Simulation summary

Within PET-OMat-S (machine-learned potential), the (101) α-thorium tetrachloride surface (11.5 Å film) is found to have a surface energy σ of 0.06 J m-2.